## CaAu3Ni2 intermetallic in P6/mmm, No. 191, same cell size and shape as BaAu3Ni2
r2SCAN+rVV10 results
remark: doubtful: the cells may be in different spin or electronic states, so their differences needn't come from the stated change
N(E) within ~0.2 eV of EF: 0.545 states/eV per atom

## VNi7 intermetallic in P-6m2, No. 187
DFT-PBEsol results
remark: doubtful: the average over energy may be far from the value at the Fermi level itself, and can even change the other way
N(E) within ~0.2 eV of EF: 1.603 states/eV per atom

## Y4Co3Pt intermetallic in P4/mmm, No. 123
DFT-HSE06 results
N(E) within ~0.2 eV of EF: 0.354 states/eV per atom
spin polarization P close to the Fermi level: 23.48 %
highest spin moment of any atom: 1.678 μB

## HfVSb in I4/mmm, +1% biaxial strain in the (110) plane
DFT-PBEsol results
N(E) within ~0.2 eV of EF: 0.570 states/eV per atom
elastic strain energy: 4.068 meV/atom
mean biaxial stress (tension positive): 3.357 GPa

## Re3Fe3Ga2 intermetallic in Pmmm, No. 47
DFT-PBEsol results
N(E) within ~0.2 eV of EF: 0.982 states/eV per atom
spin polarization P close to the Fermi level: -16.24 %
highest spin moment of any atom: 2.304 μB

## Nb5MoPt4 in P4/mmm
DFT-HSE06 results
N(E) within ~0.2 eV of EF: 0.649 states/eV per atom

## AuAg8 intermetallic in I4/mmm, No. 139, +1.5% (001) biaxial strain, out-of-plane dimension fixed
DFT-PBEsol results
N(E) within ~0.2 eV of EF: 0.268 states/eV per atom
elastic strain energy: 5.687 meV/atom
mean biaxial stress (tension positive): 3.524 GPa

## delafossite PdCoO2, shear strain of +3.6% between the [1-100] and [0001] directions
DFT-r2SCAN results
N(E) within ~0.2 eV of EF: 0.135 states/eV per atom

## Hf2Ti3CN4 in I4mm, No. 107
DFT (LDA) results
N(E) within ~0.2 eV of EF: 0.361 states/eV per atom

## MgScIr4 intermetallic in F-43m, No. 216, ε_[111] = -1%, uniaxial
DFT-PBEsol results
N(E) within ~0.2 eV of EF: 0.889 states/eV per atom
elastic strain energy: 1.542 meV/atom
tension-positive uniaxial stress: -3.071 GPa

## Cu2In2O2SSe in P4mm
DFT (LDA) results
N(E) within ~0.2 eV of EF: 0.241 states/eV per atom

## Ti4CuNi intermetallic in P4/mmm, No. 123
mBEEF results
N(E) within ~0.2 eV of EF: 0.643 states/eV per atom